Computed values

r2SCAN gives the Ti adatom on Si/Ti-terminated C54 TiSi2(100) (bulk termination without reconstruction, cell axes ordered so that a is shortest and c longest) (remark: not checked against measurements; a lower path may exist; may depend on the cell's size; may not be converged with the cell's size; uses lower magnetic states in which it wasn't relaxed; this ideal face wouldn't be stable in equilibrium; the path runs obliquely to this direction) a Vineyard attempt frequency (along [0-11]) of 220 THz and a magnitude of the saddle's imaginary frequency (along [0-11]) of 2.5 THz.